- Y$_{3}$PdZn$_{3}$Si$_{2}$ (yttrium palladium zinc silicide) (space group P31m), neutral vacant zinc site (Va$_{Zn}$), 27-atom supercell, referenced to the pure elements: DFT (r2SCAN) E$_{f}$ 1.60 eV
- Sr2Rh3PdGe4 (space group P-4m2), neutral Rh-on-Ge antisite (site 3 of 3), 30-atom cell, from the pure elements: r²SCAN+SOC (remark: doubtful: it includes the strain energy of another functional's geometry) E$_{f}$ 1.85 eV
- In$_{4}$Ga$_{4}$SSe$_{7}$ (space group P1), neutral sulfur-on-selenium antisite defect (S$_{Se}$) (site 1 of 7), 32-atom supercell, referenced to the pure elements: r²SCAN+rVV10 (remark: doubtful: it includes the strain energy of another functional's geometry) E$_{f}$ -0.13 eV
- Sc$_{6}$ZrS$_{8}$ (scandium zirconium sulfide) (space group Fm$\bar{3}$m), neutral zirconium-on-sulfur antisite defect (Zr$_{S}$) (5-fold site), 30-atom supercell, referenced to the pure elements: r²SCAN+SOC (remark: doubtful: it includes the strain energy of another functional's geometry) E$_{f}$ 4.01 eV
- TaWMo$_{2}$S$_{8}$ (tantalum tungsten molybdenum sulfide) (space group Pm), neutral vacant molybdenum site (Va$_{Mo}$) (site 1 of 2), 24-atom supercell, referenced to the pure elements: hybrid DFT (HSE06) (remark: doubtful: it includes the strain energy of another functional's geometry) E$_{f}$ 7.06 eV
- Ga$_{8}$P$_{3}$As$_{3}$Sb$_{2}$ (space group Amm2), neutral vacant gallium site (Va$_{Ga}$) (next to 4 P), 32-atom supercell, referenced to the pure elements: DFT (r2SCAN) (remark: doubtful) E$_{f}$ 3.98 eV
- TiAg$_{2}$Cu$_{3}$Al$_{4}$ intermetallic (space group Cm), neutral vacant silver site (Va$_{Ag}$) (11-fold site), 30-atom supercell, referenced to the pure elements: DFT (PBEsol) E$_{f}$ 0.64 eV
- SnGe$_{2}$Si$_{4}$ (space group R3m), neutral vacant silicon site (Va$_{Si}$) (site 5 of 8), 42-atom supercell, referenced to the pure elements: PET-MAD-S 1.6 (machine-learned potential) (remark: doubtful: a label or description may not fit the structure that was computed) E$_{f}$ 1.34 eV
- TaNbMoAl$_{9}$ intermetallic (space group Cm), neutral vacant aluminum site (Va$_{Al}$) (next to 8 Al, 3 Mo and 1 Ta), 36-atom supercell, referenced to the pure elements: DFT (PBEsol) E$_{f}$ 1.35 eV
- Sc$_{5}$Pd$_{2}$As (scandium palladium arsenide) (space group Fmmm), neutral arsenic-on-palladium antisite defect (As$_{Pd}$), 32-atom supercell, referenced to the pure elements: DFT (PBEsol) E$_{f}$ -0.88 eV
- EuAu$_{2}$Ge$_{2}$ (europium gold germanide) (space group I4/mmm), neutral vacant europium site (Va$_{Eu}$), 25-atom supercell, referenced to the pure elements: PET-OMat-S (machine-learned potential) E$_{f}$ 3.22 eV
- In$_{13}$Bi$_{3}$ intermetallic (space group Amm2), neutral interstitial hydrogen (H$_{i}$), Bi-rich limit, 32-atom supercell: DFT (r2SCAN) (remark: doubtful: it includes the strain energy of another functional's geometry) E$_{f}$ 0.60 eV
- Nb$_{4}$FeP (niobium iron phosphide) (space group P4/mcc), neutral phosphorus-on-iron antisite defect (P$_{Fe}$), 24-atom supercell, referenced to the pure elements: hybrid DFT (HSE06) (remark: doubtful: it includes the strain energy of another functional's geometry) E$_{f}$ -4.84 eV
- FrAuSe (space group Cmcm), neutral Au interstitial, 24-atom cell, from the pure elements: DFT (LDA) (remark: doubtful: it includes the strain energy of another functional's geometry) E$_{f}$ 1.32 eV
- CsMgAgSe$_{2}$ (cesium magnesium silver selenide) (space group C2/m), neutral vacant magnesium site (Va$_{Mg}$), 30-atom supercell, referenced to the pure elements: DFT (r2SCAN) E$_{f}$ 4.21 eV
- HfPtSe$_{2}$Te$_{2}$ (space group P$\bar{3}$m1), neutral vacant hafnium site (Va$_{Hf}$), 24-atom supercell, referenced to the pure elements: r²SCAN+rVV10 E$_{f}$ 4.62 eV
- Ru4Ir4Co (space group I4/mmm), neutral Ru vacancy, 27-atom cell, from the pure elements: DFT (r2SCAN) E$_{f}$ 1.97 eV
- Rb2ThPbS4 (space group P2/m), neutral S vacancy (next to 2 Pb, 3 Rb and 1 Th), 32-atom cell, from the pure elements: DFT (PBEsol) E$_{f}$ 3.61 eV
- ZrTaSe2Te2 (space group P-3m1), neutral Te interstitial, 24-atom cell, from the pure elements: optB88-vdW (remark: doubtful: it includes the strain energy of another functional's geometry) E$_{f}$ 3.10 eV
- YRu$_{6}$P$_{4}$ (yttrium ruthenium phosphide) (space group P$\bar{6}$m2), neutral vacant ruthenium site (Va$_{Ru}$) (11-fold site), 33-atom supercell, referenced to the pure elements: DFT (PBEsol) E$_{f}$ 1.95 eV
- ScIr$_{2}$NiB (scandium iridium nickel boride) (space group P4/mmm), neutral vacant boron site (Va$_{B}$), 30-atom supercell, referenced to the pure elements: PET-OMat-S (machine-learned potential) E$_{f}$ 0.27 eV
- Sb4Se3 (space group R-3m), neutral Sb vacancy (3-fold site), 28-atom cell, Sb-rich: HSE06+D3(BJ) (remark: doubtful: it includes the strain energy of another functional's geometry) E$_{f}$ 2.49 eV
- Zr$_{2}$Ti$_{3}$NbN$_{6}$ (zirconium titanium niobium nitride) (space group Pmm2), neutral vacant zirconium site (Va$_{Zr}$) (site 2 of 2), 48-atom supercell, referenced to the pure elements: DFT (LDA) (remark: doubtful: it includes the strain energy of another functional's geometry) E$_{f}$ 4.66 eV
- Mn$_{2}$Pd$_{9}$Al intermetallic (space group P4/mmm), neutral vacant palladium site (Va$_{Pd}$) (site 1 of 4), 48-atom supercell, referenced to the pure elements: DFT (PBEsol) E$_{f}$ 1.43 eV